{"compound": "the reaction BH* → B* + H* on Mo(111)", "method": "harmonic transition-state theory on rev-vdW-DF2", "remark": "this method missed its lab check on barriers", "log10 of the forward rate constant in s⁻¹ (200 °C)": 7.9, "log10 of the forward rate constant in s⁻¹ (300 °C)": 8.6, "log10 of the forward rate constant in s⁻¹ (400 °C)": 9.2, "log10 of the backward rate constant in s⁻¹ (300 °C, per site at unit coverages)": 8.8}